According to RPBE, monoclinic SnPbSi$_{2}$Ge$_{4}$ in Cm has a mixing enthalpy with respect to Cm SnSiGe$_{2}$ and Cm PbSiGe$_{2}$ of 3.551 meV per atom. At the BLYP level, monoclinic Sn$_{2}$PbSi$_{3}$Ge$_{6}$ in Cm (remark: doubtful: it includes the strain energy of another functional's geometry) shows a mixing enthalpy with respect to Cm SnSiGe$_{2}$ and Cm PbSiGe$_{2}$ of 4.394 meV per atom.